First-principles data

| Formula | Space group | Case | Theory | Remark | Minimum interatomic distance r_min for Al-Al pairs [Å] | Shortest Al–Os distance [Å] | Minimum interatomic distance r_min for Os-Os pairs [Å] |
|---|---|---|---|---|---|---|---|
| OsAl | Pm-3m | antisite disorder, long-range order parameter 0.00, where 1 is ordered and 0 random, begun with parallel moments | DFT (PBEsol) | the lattice partly rebuilt itself on relaxing; a cell changed shape, which a film might not allow; relaxed without spin | 2.50 | 2.34 | 2.44 |